Computed values

Calculations on an Y-for-Zr substitution adjacent to a H interstitial defect in HZO (HfZrO4) (space group Pc, monoclinic) (net spin 1 μB at charge +1 and 0 μB at charge 0, in a metastable form at charge 0) with HSE06 hybrid DFT (remark: the same atoms are lower as another defect; from an extrapolated curve; such values missed their lab check) yield a Franck–Condon relaxation energy in charge state +1 after a vertical transition from charge state 0 of 1.00 eV and a Huang-Rhys parameter for charge state +1, from the relaxed geometry of charge state 0 of 29.
With HSE06 hybrid DFT, we obtain for Re on Ti's site in rutile TiO2 (space group P42/mnm) (net spin 0 μB at charge +3 and 1 μB at charge +2) (remark: depends on the cell's size; such values missed their lab check) a Franck–Condon relaxation energy in charge state +3 after a vertical transition from charge state +2 of 1.01 eV, a Huang-Rhys parameter for charge state +3, from the relaxed geometry of charge state +2 of 19, an effective phonon energy ħΩ in charge state +3, along the +3/+2 configuration coordinate of 47 meV, a Franck–Condon relaxation energy in charge state +2 after a vertical transition from charge state +3 of 0.97 eV, a Huang-Rhys parameter for charge state +2, from the relaxed geometry of charge state +3 of 19 and an effective phonon energy ħΩ in charge state +2, along the +3/+2 configuration coordinate of 43 meV.
Calculations on a Cd-for-Zr substitution in baddeleyite (zirconia) (net spin 2 μB at charge +2 and 1 μB at charge +1) with HISS (remark: the same atoms are lower as another defect; such values missed their lab check) yield a Franck–Condon relaxation energy in charge state +2 after a vertical transition from charge state +1 of 1.33 eV, a Huang-Rhys parameter for charge state +2, from the relaxed geometry of charge state +1 of 37, an effective phonon energy ħΩ in charge state +2, along the +2/+1 configuration coordinate of 32 meV, a Franck–Condon relaxation energy in charge state +1 after a vertical transition from charge state +2 of 1.44 eV, a Huang-Rhys parameter for charge state +1, from the relaxed geometry of charge state +2 of 36 and an effective phonon energy ħΩ in charge state +1, along the +2/+1 configuration coordinate of 35 meV.
With HISS, we obtain for a Te-for-As substitution adjacent to a missing As atom in ZB gallium arsenide (net spin 1 μB at charge +1 and 0 μB at charge 0) (remark: one charge is never the lowest (negative U); from an extrapolated curve; such values missed their lab check) a Franck–Condon relaxation energy in charge state +1 after a vertical transition from charge state 0 of 0.65 eV.